{"formula": "gas-phase reaction Ru(TMM)(CO)2 + N2H4 → Ru(NH2)2(TMM)(CO)2", "case": "tmm: trimethylenemethane", "xc": "ωB97X-D3(BJ)", "remark": "a species has a lower, rearranged form; the path may end in a higher isomer of the product", "cleaved N-N bond distance in the product [Å]": 3.85}